Calculated properties

Compound & Symmetry & System & Theory & Remark & Result \\
\hline
HfCoAl & P$\bar{6}$2m & (10$\bar{1}$0) facet, slab thickness = 17.7 Å & DFT (LDA) & - & density of states within about 0.2 eV of the Fermi energy 0.799 states/eV per atom \\
Hf2RuAu6 & C2/m & (001) surface, 18.5 Å film & DFT (LDA) & - & density of states within about 0.2 eV of the Fermi energy 0.357 states/eV per atom \\
yttrium monosulfide & - & (001) film, roughly 11 Å in thickness, outermost Y sites occupied by Mn & PBEsol+SOC & - & density of states within about 0.2 eV of the Fermi energy 0.414 states/eV per atom; highest spin magnetic moment among all atomic sites 4.075 μ_B; maximum absolute m$_{orb}$ over all atomic sites 0.014 μ_B \\
Ir$_{4}$PtAl$_{5}$ & P4/mmm & - & hybrid DFT (HSE06) & - & density of states within about 0.2 eV of the Fermi energy 0.122 states/eV per atom \\
V$_{7}$Co$_{6}$ & - & (10-11) film, thickness ≈ 8 Å & hybrid DFT (HSE06) & doubtful: a missing or small moment may come from starting with too little spin, or none & density of states within about 0.2 eV of the Fermi energy 0.816 states/eV per atom \\
MnAl & Pm-3m & (110) surface, 18.5 Å film & DFT (r2SCAN) & - & density of states within about 0.2 eV of the Fermi energy 0.491 states/eV per atom; spin polarization around the Fermi energy -36.25 %; highest spin magnetic moment among all atomic sites 3.916 μ_B \\
MgPtSn & P-62m & - & DFT (PBEsol) & - & density of states within about 0.2 eV of the Fermi energy 0.319 states/eV per atom; VRH shear modulus G 34.58 GPa; VRH-averaged elastic modulus E 93.29 GPa; elastic stiffness c11 180.5 GPa; elastic stiffness c12 100.2 GPa; elastic stiffness c13 89.03 GPa \\
manganese metal & P6$_{3}$/mmc & (0001) facet, slab thickness = 5.9 Å & DFT (r2SCAN) & - & density of states within about 0.2 eV of the Fermi energy 1.618 states/eV per atom \\
Sc$_{4}$FeCo$_{3}$ & I4/mmm & (100) facet, slab thickness = 8.7 Å & r2SCAN+rVV10 & - & density of states within about 0.2 eV of the Fermi energy 0.685 states/eV per atom; highest spin magnetic moment among all atomic sites 2.622 μ_B \\
V4Cr3 & Cm & (010) surface, 4.3 Å film & MS-PBEl & - & density of states within about 0.2 eV of the Fermi energy 1.108 states/eV per atom \\
Au$_{4}$Ag$_{3}$In$_{2}$ & C2/m & (001) facet, slab thickness = 8.4 Å & PBEsol+D3 & - & density of states within about 0.2 eV of the Fermi energy 0.366 states/eV per atom \\
La$_{6}$GaSb$_{2}$ & P$\bar{6}$2m & (10$\bar{1}$0) facet, slab thickness = 7.4 Å & r2SCAN+D3(BJ)-ATM+SOC & - & density of states within about 0.2 eV of the Fermi energy 1.662 states/eV per atom \\
MoFePtNi & - & (100) film, thickness ≈ 7 Å & optPBE-vdW & - & density of states within about 0.2 eV of the Fermi energy 1.058 states/eV per atom; spin polarization around the Fermi energy -16.80 %; highest spin magnetic moment among all atomic sites 2.573 μ_B \\
Ta$_{3}$V & Fm$\bar{3}$m & (110) facet, slab thickness = 9.1 Å & DFT (PBEsol) & - & density of states within about 0.2 eV of the Fermi energy 1.390 states/eV per atom \\
CoPt$_{5}$ & P$\bar{6}$2m & (10$\bar{1}$0) facet, slab thickness = 16.4 Å & HISS & - & density of states within about 0.2 eV of the Fermi energy 0.389 states/eV per atom; spin polarization around the Fermi energy -41.87 %; highest spin magnetic moment among all atomic sites 2.623 μ_B \\
TiPdIn & P$\bar{6}$2m & (10$\bar{1}$0) facet, slab thickness = 4.4 Å & hybrid DFT (HSE06) & - & density of states within about 0.2 eV of the Fermi energy 0.262 states/eV per atom; spin polarization around the Fermi energy 37.68 %; highest spin magnetic moment among all atomic sites 0.828 μ_B \\